r2SCAN+rVV10 run on Mo(110) with one threefold-site O atom per two top-layer Mo atoms (2×1 periodicity), surface O atom (bonded to 3 Mo, and to Al of the adsorbate; 0.1 Å above the adsorbate-free surface's top heavy atom) beside intact adsorbed AlMe2(OiPr), 0.89 nm⁻² coverage (remark: at best metastable, as a reacted form is lower) finished: shortest O-Mo bond distance = 2.07 angstrom, distance from O to its farthest bonded Mo neighbor = 2.17 angstrom, surface–adsorbate O–Al bond length = 1.85 angstrom